Formula, System, Functional, Remark, Cl-W bond distance [Å], Δz above the uppermost heavy atom of the adsorbate-free surface [Å]
O(2×1)/Mo(110) with threefold-hollow adsorption at θ_O = 0.5, "Cl atom (in Cl4W; bonded to W; one of 2 alike) of reacted WCl5 (split into Cl4W (on Mo and O) and Cl (on Mo)), adsorbed at an areal density of 0.89/nm²", r2SCAN+rVV10, other products may be lower, 2.33, 2.2